First-principles data

Formula & Space group & Case & Theory & Remark & Result & expt. \\
\hline
pyrophyllite dehydroxylate (Al2Si4O11) & - & - & r²SCAN+D3(BJ) & - & largest Si–ligand distance in the first coordination shell 1.635 Å & - \\
YRuSi & P-6m2 & - & PBEsol & - & K0 99 GPa & - \\
strontium triarsenide (SrAs3) & C2/m & keeping the SrP3 lattice & r2SCAN & without LO-TO splitting & highest optical phonon frequency at Γ 278 cm^-1 & - \\
A15 V3Ge & Pm-3n & - & PBEsol+DMFT & - & max. long-lived d moment (PM state) 0.317 Bohr magnetons; largest unscreened (instantaneous) d-shell local moment 1.889 Bohr magnetons; quasiparticle mass enhancement 1.328 & - \\
AgCuTl2S4 & I-42m & under biaxial strain of +2.4% in the (001) plane & HSE06 & - & energy difference ΔE with respect to the unstrained lattice 5.032 meV/atom; average of the two in-plane principal stresses (tension taken as positive) 1.418 GPa & - \\
PbAg2Se2 & P-3m1 & - & AK13 & - & mean clamped-ion dielectric constant 10.83; mean long-wavelength refractive index 3.292 & - \\
Ca2FeO2F2 & I4/mmm & - & PBEsol & doubtful & c44 41.61 GPa; νH 0.247; polycrystalline P-wave velocity 6.606 km s⁻¹; aggregate shear-wave velocity VS 3.829 km s⁻¹; θD from elastic constants 549.5 K & - \\
Lu4TeS5 & Pm & - & PBEsol & - & hole conductivity effective mass (directional harmonic mean) 0.469 m_e; G_VRH 23.64 GPa; Young's modulus E in the Hill approximation 61.10 GPa; max. Γ phonon freq. (computed cell) 315.5 cm^-1; mixing energy relative to Lu2Te3 and Lu2S3 in the P21/m structure 14.95 meV/atom; νH 0.292 & - \\
Rh4Cu & I4/m & - & HSE06 & - & average DOS within approximately ±0.4 eV of the Fermi level 0.845 states/eV per atom & - \\
ScAlN2 & C2/m & - & r2SCAN & - & K0 186 GPa & - \\
NiZnGe & P4/nmm & - & MACE-MPA-0 (machine-learned potential) & - & K0 91 GPa & - \\
Pt4AuCu & P4/mmm & - & r2SCAN & - & bulk resistivity × MFP, c direction 8.429 10⁻¹⁶ Ω m² & - \\
Sc2NbB6 & P6/mmm & - & PBEsol & - & c33 430.9 GPa; c44 251.1 GPa; νH 0.119; polycrystalline P-wave velocity 10.74 km s⁻¹; aggregate shear-wave velocity VS 7.066 km s⁻¹; θD from elastic constants 1090 K & - \\
cubic antiperovskite Sr3SnO & - & +1.6% [001] uniaxial strain, lateral dimensions fixed & PBEsol+D3 & without LO-TO splitting & highest optical phonon frequency at Γ 268 cm^-1 & - \\
SiGe & C2/m & at 2 GPa & PBEsol & - & average volume per atom 21 Å^3/atom & - \\
RuTiAl & I4mm & - & r2SCAN & - & magnetic moment 0.3 μ_B/atom & - \\
AgInTe2 & I-42m & - & GAM & doubtful & static relative permittivity 11 & AgInTe2 (I-42d): static permittivity 8.1 (300 K, E perpendicular to [111]) \\
HfZrV10 & C2/m & - & r2SCAN & - & formation energy from the elements 0.1 eV atom⁻¹ & - \\
MoIrGe & F-43m & keeping the TiIrGe lattice & r2SCAN & - & computed E_gap 0.0 eV & - \\
Ti2S & P63/mmc & - & r2SCAN & - & a 3.204 Å; lattice parameter c 10.84 Å; density 4.405 g/cm^3; ⟨dNN⟩ 2.467 Å & Ti2S (Pnnm): density 4.6 g/cm³ \\
magnesium sulfide (MgS) & C2/m & - & r²SCAN+D3(BJ) & - & max. Γ phonon freq. (computed cell) 382.6 cm^-1 & - \\
RhPdZnAl & P4mm & at 12 GPa & rSCAN & - & average DOS within approximately ±0.2 eV of the Fermi level 0.269 states/eV per atom; average vF 6.576 10⁵ m/s & - \\
C5Ge2Si3 & R3m & - & HSE06 & - & computed E_gap 0.0 eV & - \\
Ti2TaCN2 & Imm2 & - & r²SCAN+rVV10 & - & formation energy from the elements -1.5 eV atom⁻¹ & - \\
AuLi2PSe4 & I-42m & - & optB88-vdW & - & max. Γ phonon freq. (computed cell) 399.4 cm^-1 & - \\
Heusler MnFe2Si & - & under biaxial strain of -0.8% in the (110) plane & PBEsol & - & average DOS within approximately ±0.2 eV of the Fermi level 0.986 states/eV per atom; average vF 1.345 10⁵ m/s; spin polarisation near the Fermi level 98.11 %; maximum site-projected spin moment 2.387 Bohr magnetons; energy difference ΔE with respect to the unstrained lattice 2.088 meV/atom; average of the two in-plane principal stresses (tension taken as positive) -4.144 GPa & - \\
LiZr3 & Cmcm & - & r2SCAN & - & K0 65 GPa & - \\
BaZn2AgSi & I4mm & - & r2SCAN & - & average DOS within approximately ±0.2 eV of the Fermi level 0.371 states/eV per atom; Drude plasma energy ħω_p averaged over directions 4.899 eV; ωp (basal plane) 4.883 eV; ωp ∥ c 4.930 eV; directionally averaged resistivity–mean free path product 15.43 10⁻¹⁶ Ω m²; (ρλ)_ab 14.46 10⁻¹⁶ Ω m² & - \\
ScIn2N3 & Imm2 & - & PET-OMat-S (machine-learned potential) & - & K0 124 GPa & - \\
GaB4As2P2Sb & P1 & - & PET-OMAD-S (machine-learned potential) & - & formation energy from the elements -0.1 eV atom⁻¹ & - \\
Hg2GeSiAs4 & I-4 & - & mBEEF & - & computed E_gap 0.0 eV & - \\
Co6SiGe2 & P-62m & - & PBEsol & - & magnetic moment 0.6 μ_B/atom & - \\